Calculated properties

Calculations on cubic CoSi2 (111) on monoclinic BiVO4 (110) with r2SCAN+rVV10 (remark: this method failed a lab check: work of separation) yield a work of interfacial separation of 1.04 J m-2.

Calculations on P-6m2 GaSe(0001) on P21/c Ag2SiS3(10-1) with r2SCAN+rVV10 with HSE06 band edges yield a VBO (film − the substrate) of 0.687 eV and a CBO (film − the substrate) of -0.0403 eV.